First-principles data

the reaction SiCl2I* → SiCl2* + I* on Si-terminated tetragonal MoSi2(112) by harmonic transition-state theory on r²SCAN+rVV10//rev-vdW-DF2 (remark: the same calculation in rev-vdW-DF2 missed its lab check on barriers) => decadic logarithm of the forward rate coefficient in s⁻¹ at 200 °C 10.3, decadic logarithm of the forward rate coefficient in s⁻¹ at 300 °C 10.7, decadic logarithm of the forward rate coefficient in s⁻¹ at 400 °C 10.9, 300 °C reverse rate constant per site at unit coverages, log10(k/s⁻¹) 6.8